According to r2SCAN meta-GGA, CaMgPt2Ga [I-4m2] has a Re εr at 633 nm wavelength of -5.1 and an imaginary part of the dielectric function at 633 nm of 12.

According to r2SCAN meta-GGA, Nb5Ir4Pt [#123] has a Re εr at 633 nm wavelength of 8.7 and an imaginary part of the dielectric function at 633 nm of 27.

According to r2SCAN meta-GGA, BaRh12B6 [R-3m] has a Re εr at 633 nm wavelength of -3.9 and an imaginary part of the dielectric function at 633 nm of 22.

At the r2SCAN meta-GGA level, SrPd4Ag [#216] shows a Re εr at 633 nm wavelength of -5.4 and an imaginary part of the dielectric function at 633 nm of 13.

According to r2SCAN meta-GGA, LaTc2Al2B [#123] has a Re εr at 633 nm wavelength of -3.4 and an imaginary part of the dielectric function at 633 nm of 14.

At the r2SCAN meta-GGA level, CoNi6Sn [P-6m2] shows a Re εr at 633 nm wavelength of -12 and an imaginary part of the dielectric function at 633 nm of 23.

At the r2SCAN meta-GGA level, La2Pd3 [Cmce] shows a Re εr at 633 nm wavelength of 1.0 and an imaginary part of the dielectric function at 633 nm of 18.

At the r2SCAN meta-GGA level, W3Ru3Pt2 [#47] shows a Re εr at 633 nm wavelength of -4.3 and an imaginary part of the dielectric function at 633 nm of 40.

According to r2SCAN meta-GGA, Zr4NiCu [#97] has a Re εr at 633 nm wavelength of -11 and an imaginary part of the dielectric function at 633 nm of 18.

At the r2SCAN meta-GGA level, Pd3InSn2 [Cmcm] shows a Re εr at 633 nm wavelength of -8.3 and an imaginary part of the dielectric function at 633 nm of 8.5.

According to r2SCAN meta-GGA, MgTi3Rh4 [R-3m] has a Re εr at 633 nm wavelength of 9.1 and an imaginary part of the dielectric function at 633 nm of 17.

At the r2SCAN meta-GGA level, Cr2FeZnN [#123] shows a Re εr at 633 nm wavelength of 0.70 and an imaginary part of the dielectric function at 633 nm of 18.

According to r2SCAN+rVV10, ordered HgTe0.8Se0.2 [#160] has a Re εr at 633 nm wavelength of 12 and an imaginary part of the dielectric function at 633 nm of 12.

According to r2SCAN meta-GGA, NiRhCuIn [F-43m] has a Re εr at 633 nm wavelength of -3.7 and an imaginary part of the dielectric function at 633 nm of 18.

At the r2SCAN meta-GGA level, Co3Si [#194] shows a Re εr at 633 nm wavelength of -4.1 and an imaginary part of the dielectric function at 633 nm of 23.

According to r2SCAN meta-GGA, Au5In3 [#63] has a Re εr at 633 nm wavelength of -26 and an imaginary part of the dielectric function at 633 nm of 20.

According to r2SCAN meta-GGA, BaPdIn2Si [#107] has a Re εr at 633 nm wavelength of 2.2 and an imaginary part of the dielectric function at 633 nm of 22.

According to r2SCAN+rVV10, CuGeSe3 [#12] has a Re εr at 633 nm wavelength of 5.6 and an imaginary part of the dielectric function at 633 nm of 7.7.

At the r2SCAN meta-GGA level, La2Rh3PtSn4 [#115] shows a Re εr at 633 nm wavelength of -0.15 and an imaginary part of the dielectric function at 633 nm of 12.

According to r2SCAN meta-GGA, RhZn3 [Pm-3m] has a Re εr at 633 nm wavelength of -6.2 and an imaginary part of the dielectric function at 633 nm of 6.4.

According to r2SCAN meta-GGA, niobium tin carbide [#12] has a Re εr at 633 nm wavelength of 1.2 and an imaginary part of the dielectric function at 633 nm of 15.

According to r2SCAN meta-GGA, NbRh [P2/m] has a Re εr at 633 nm wavelength of -6.0 and an imaginary part of the dielectric function at 633 nm of 28.

According to r2SCAN meta-GGA, CaIr2Zn3 [#63] has a Re εr at 633 nm wavelength of -0.74 and an imaginary part of the dielectric function at 633 nm of 12.

At the r2SCAN meta-GGA level, La4Sn2C [#139] shows a Re εr at 633 nm wavelength of 5.7 and an imaginary part of the dielectric function at 633 nm of 13.